{"formula": "β-Ga2O3", "case": "vacancy-Ti pair (V_Ga–Ti_Ga), charge -2, on the Ga site with 4 O at 1.84 to 1.87 Å, atom: O with 2 Ga at 1.83 to 1.93 Å and 1 Ti at 1.99 Å, 1.8 Å from the defect", "xc": "PBEsol ΔSCF on r²SCAN geometries", "remark": "such values missed their lab check", "O 1s binding energy shift with respect to the corresponding site in the pristine bulk [eV]": -1.23, "O 1s BE shift referenced to the mean over O sites in the pristine host [eV]": -1.12}
{"formula": "bare monoclinic HfO2(-111)", "case": "Cl atom (bonded to 2 Hf of the surface) of reacted PCl3 (split into Cl2P (on Hf and O) and Cl (on Hf)), coverage 0.76 per nm²", "xc": "r²SCAN+rVV10", "remark": "other products may be lower", "d_min(Cl_ads–Hf_surf) [Å]": 2.62, "maximum Cl–Hf bond distance to the substrate [Å]": 2.94, "height above the topmost non-hydrogen atom of the adsorbate-free surface [Å]": 0.9}
{"formula": "freestanding Hf0.5Zr0.5O2 membrane with (-111) faces and 6 cation layers, derived from the monoclinic P21/c polymorph", "case": "Hf and Zr in alternate planes, bare, doped with 1 Ce for Hf per 44 Å² cell, dopants in the outermost cation layer", "xc": "LDA on r²SCAN+rVV10 geometries", "remark": "the same calculation in r2SCAN+rVV10 missed its lab check", "energy change on moving Ce from the film's middle to the site, negative if favorable [eV per Ce]": -1.009}
{"formula": "the reaction Ir(EtCp)(cod)* → Ir(cyclo[CCH2CH2CHCHCH2CH2CH])(EtCp)* + H* on Ir(100)", "case": "cod: 1,5-cyclooctadiene", "xc": "optB88-vdW//rev-vdW-DF2", "remark": "this method puts whole depositions too far uphill; an adsorbate's ring lies on the surface, and has nearly left its metal", "reaction energy for separately adsorbed reactants and products [eV]": -3.25}
{"formula": "glassy MgSiO3", "case": "reaction Si-O + HBr → Si-Br + H-O of one molecule with one Si-O bond, at one 1.66 Å bond picked for a low transition state and for a low product, with the attacked Si bonded to 4 O, and the leaving O to 1 Si and 2 Mg at angles of 93° and 115° to the bond", "xc": "r²SCAN on r²SCAN+rVV10 geometries", "remark": "the same calculation in r2SCAN+rVV10 missed its lab check on reaction energies; a learned potential made the glass; other bonds change too; the search is unsure in glasses with a metal; the molecule splits at another bond first; the attacked bond doesn't fully break; counted from a lower form of the glass", "product-state energy with the free molecule plus empty glass as the zero of energy (negative = more stable) [eV]": 0.85}
{"formula": "amorphous InGaZnO4 with 6.9 OH/nm²", "case": "band of the Ga-O stretch of OH bonded to Ga (one mode per cell) at the reacting site after the step O-Si(SiCl3)Cl2* + H2O → O-Si(SiCl3)Cl(OH)* + HCl (earlier: Si2Cl6 binds at O-H and loses Cl as HCl; SiCl3 = trichlorosilyl), 1.2 nm² cell", "xc": "DFT (PBEsol)", "remark": "not checked against measurements; one small patch, and a learned potential made the glass; another conformer than in r2SCAN+rVV10; the product may have lower forms", "surface-normal component of the infrared intensity per cell [km/mol]": 65}
{"formula": "initially bare diamond(100), with symmetric dimers (2×1), after adsorbing 1.0 HCl per nm²", "case": "1.01 nm² cell", "xc": "r²SCAN+rVV10", "remark": "r2SCAN+rVV10's magnetism here may be an artefact", "Bader charge state (average net charge) of newly added Cl attached to 1 C [e]": -0.25, "average Cl–C bond length of added Cl bonded to 1 C [Å]": 1.783}
{"formula": "In-Ga-Zn oxide (amorphous, 3:1:1 metal atomic ratio)", "case": "O atom (bonded to 3 In; 3.83 Å from the defect) at an O vacancy (charge 0; the missing O was bonded to 4 In; nearest metals In at 1.8 Å, In at 1.9 Å, In at 2.3 Å, In at 2.8 Å and Zn at 3.8 Å)", "xc": "HSE06 on r²SCAN geometries", "remark": "such values missed their lab check; a learned potential made the glass; the structure isn't a minimum in HSE06; includes a lasting rearrangement of the glass", "C_Q(¹⁷O) [MHz]": 5.43}
{"formula": "In-Ga-Zn oxide (amorphous, 1:3:6 metal atomic ratio)", "case": "Zn atom (bonded to 5 O at 1.96 to 2.33 Å), defect-free, quenched sample 5", "xc": "LAK on r²SCAN geometries", "remark": "such values missed their lab check; a learned potential made the glass", "QCC C_Q for Zn-67 [MHz]": 12.0}
{"formula": "clean InAs(110)", "case": "etch step *AsH2 + *AsH → *As + AsH3(g) (AsH3 forming from AsH2 and a neighbouring AsH; once the site has reacted with 3 HBr), 1.57 nm² cell", "xc": "RPBE//r²SCAN+rVV10", "remark": "not checked against measurements; a better way to the gas may need less; includes a rearrangement after desorption", "product desorption energy [eV]": -0.72}
{"formula": "CoSi", "sg": "P213", "case": "free-standing 1.1 nm thick (100) film, 20 atomic layers, both faces Co/Si-terminated and cut 0.87 Å above the next Co/Si layer, with 5.2 Cl atoms/nm² adsorbed in an ordered layer on the top face", "xc": "r2SCAN meta-GGA", "remark": "magnetic here, unlike the bulk, perhaps spuriously", "adsorption height of Cl relative to the highest film atom [Å]": 1.90, "closest contact distance from adsorbed chlorine to any silicon atom [Å]": 2.20, "closest contact distance from adsorbed chlorine to any cobalt atom [Å]": 2.40}
{"formula": "gaseous NFBr2", "case": "name: dibromofluoroamine", "xc": "G0W0@ωB97X-D3(BJ)//ωB97X-D3(BJ)", "binding energy of occupied level 7 counted down from the HOMO, degenerate levels counted once [eV]": 17.2, "binding energy of occupied level 8 counted down from the HOMO, degenerate levels counted once [eV]": 17.6, "binding energy of occupied level 9 counted down from the HOMO, degenerate levels counted once [eV]": 18.1}
{"formula": "GaN", "case": "Be-Fe pair (Be_i–Fe_Ga), charge 0, Cs symmetry, local vibrational mode: the highest of 4 found about its light atoms", "xc": "r2SCAN meta-GGA", "proportion of the vibrational mode's kinetic energy localised on the beryllium of the defect": 0.66, "mode kinetic energy fraction on N at 1.60 Å from the defect's Be": 0.19, "mode kinetic energy fraction on N at 1.62 Å from the defect's Be": 0.13, "angle between the c axis and the displacement of the defect Be atom [deg]": 29}
{"formula": "amorphous In-Ga mixed oxide with a molar In-to-Ga ratio of 3:1", "case": "O atom (bonded to 4 In; 3.38 Å from the defect) at interstitial H (charge +1; as a hydroxyl; nearest metals In at 2.4 Å, In at 2.4 Å, In at 2.8 Å, In at 2.9 Å and In at 2.9 Å)", "xc": "HSE06 on r²SCAN geometries", "remark": "such values missed their lab check; a learned potential made the glass", "C_Q(¹⁷O) [MHz]": -1.81}
{"formula": "amorphous Ga-Zn mixed oxide with a molar Ga-to-Zn ratio of 5:1", "case": "Ga atom (with a share of the trapped electrons; neighbours O at 1.85, 1.94, 2.01 and 2.19 Å; nearest metal Ga at 2.49 Å; 1.51 Å from the defect) at an O vacancy (charge 0; the missing O was bonded to 3 Ga; nearest metals Ga at 1.5 Å, Ga at 1.5 Å, Ga at 2.0 Å, Ga at 3.2 Å and Zn at 3.3 Å)", "xc": "r²SCAN ΔSCF", "remark": "not checked against measurements; a learned potential made the glass", "ΔEB(Ga 2p) with respect to the pristine-film Ga average [eV]": -0.70}
{"formula": "clean (010)-oriented NiSi surface (Pnma convention, b shorter than a and c)", "case": "surface Ni atom (bonded to 5 Si, and to Al of the adsorbate; 0.2 Å below the adsorbate-free surface's top heavy atom) beside intact adsorbed AlMe2(OiPr), coverage 0.44 per nm²", "xc": "RPBE ΔSCF on r²SCAN+rVV10 geometries", "remark": "its lab check passed, but had no case like this; the thin slab distorts; the surface is metastable, as it has a lower form; at best metastable, as a reacted form is lower", "ΔBE(Ni 2p3/2) vs. the substrate peak [eV]": -0.26}
{"formula": "orthorhombic Sb2S3", "case": "substitutional Sn impurity at the S site, on the 4c site with 3 Sb neighbours at a mean 2.75 Å", "xc": "DD-RSH-CAM", "remark": "a charge may not be stable; a further charge may be stable", "highest stable charge q [e]": 6}
{"formula": "HCOOH adsorbed on bare Pt(111)", "case": "coverage 0.94 per nm², intact", "xc": "r²SCAN+rVV10", "Q_Bader(adsorbate), net [e]": 0.06, "ΔΦ [eV]": -0.74}
{"formula": "surface reaction CH2ICH_ads → CH2CH_ads + I_ads on single-crystal W(110)", "xc": "rev-vdW-DF2", "remark": "this method missed its lab check; the saddle is mainly another motion than the bond's breaking", "activation barrier relative to the adsorbed reactant [eV]": 0.01}
{"formula": "thermal ALD of RhSi on Si-terminated MnP-type RhSi(011) (axes b < a < c) from Rh(acac)(CO)2, then SiHCl3, then H2", "case": "doses: 10 Pa for 2 s then 100 Pa for 10 s then 100 Pa for 10 s, with 5 s purges, acac: acetylacetonate", "xc": "a mean-field microkinetic model on r²SCAN+rVV10//rev-vdW-DF2 (worse than guessing on published processes)", "remark": "this model missed its lab check; growth from the precursor alone may be false; the precursor already loosens a ligand as it lands; the model has no sink for the precursor's carbon, so any that stays limits growth; some by-products' volatility is assumed; no growth of RhSi, with solid SiO2 favoured; that may be false, as this functional puts deposition too far uphill; not yet steady", "net Rh growth per cycle at 300 °C [atoms/nm²]": 0.0055, "net Si growth per cycle at 300 °C [atoms/nm²]": 0.00}
{"formula": "Re on Cu's site in amorphous Cu50Zr50", "case": "mean over sites", "xc": "RPBE on r²SCAN geometries", "remark": "the same calculation in r2SCAN missed its lab check; a learned potential made the glass; some hops end in hardly any well; only 1 site gave a value; sites were chosen for an easy hop of the host's atom", "vacancy-hop activation energy relative to Cu self-diffusion (migration barrier difference minus binding energy) [eV]": -0.05}
{"formula": "c-BN", "case": "B-on-N antisite, charge -1, spin 1/2, about C3v symmetry, nucleus: B with 4 N at 1.56 to 1.57 Å, 4.02 Å from the atom with the most spin, mean of 3 alike", "xc": "HSE06 hybrid DFT", "CQ(¹¹B) [MHz]": -0.08, "spin-up minus spin-down electron count in the atom's Voronoi cell [electrons]": 0.011, "PAW-sphere s spin population of the atom [electrons]": 0.002, "p contribution to the site's PAW-sphere spin magnetisation [electrons]": 0.008}
{"formula": "a-HfO2-coated a-In3GaZn2O8", "case": "Hf atom (bonded to 6 O at 2.05 to 2.14 Å; 2.3 Å from the defect's centre; 1.2 Å into the amorphous HfO2 from the interface) at an O vacancy (charge +2; 0.7 Å into the amorphous In3GaZn2O8 from the interface) in a stack", "xc": "HSE06 hybrid DFT", "remark": "one small model of the interface", "ground-state intrinsic atomic orbital (IAO) charge on the hafnium atom [e]": 1.52}
{"formula": "perovskite CaTiO3 with 1 Ba for Ca and 1 Zr for Ti in 8 formula units", "case": "one quasi-random cell, stress-free, space group P1, pseudocubic axes a ≤ b ≤ c", "xc": "r²SCAN+rVV10", "remark": "not checked against measurements; the perovskite cell's tilts and polarity may come from its cation order", "max(abs(α − 90°), abs(β − 90°), abs(γ − 90°)) [deg]": 0.2}